Simulation summary

Compound & Symmetry & Case & Theory & Atomic volume [Å^3/atom] \\
\hline
MgCd$_{3}$Sn$_{2}$O$_{8}$ & R$\bar{3}$m, #166 & - & DFT-r2SCAN & 13 \\
BeZnSe$_{2}$ & Pmc2$_{1}$, #26 & - & PBEsol+D3 & 19 \\
H4GeNCl3 & R3 & at 1 GPa & vdW-DF2 & 17 \\
Sr$_{2}$Mg$_{2}$SiGe & P4mm, #99 & under uniaxial strain of -2.25% in the [110] direction & DFT-PBEsol & 25 \\